First-principles data

Compound; Space group; Method; Remark; Formation energy [eV per atom]
Ni3Ge2; P-6m2; DFT (LDA); doubtful: it includes the strain energy of another functional's geometry; -0.33